With DD-r2SCANH with spin-orbit coupling, we obtain for VO(AsO4) (Cc) a computed band gap of 5.6 eV.

Calculations on BiSb2Se5 (P-3m1) with r2SCAN+rVV10 (remark: without spin-orbit coupling) yield a computed band gap of 0.2 eV.